Task: estimate the RPBE result for grain boundary diffusion of Ca along the Σ5 (210)[001] symmetric tilt grain boundary in fcc Rh (remark: the same calculation in r2SCAN missed its lab check; may depend on the cell's width).
Answer: Ca interstitial(cy) migration barrier along [001] 1.96 eV and Ca interstitial(cy) migration barrier along [1-20] 2.25 eV